fcc Rh asymmetric 52.2° Σ75 GB (3 -4 0)/(2 -11 10) with O segregation, lowest-energy configuration from the search, coverage 1.85 nm⁻²; GGA-PBEsol (remark: not checked against measurements; the solute changed the boundary's structure); segregation energy from its most stable site in bulk Rh (negative if bound) (mean per solute atom): -1.96 eV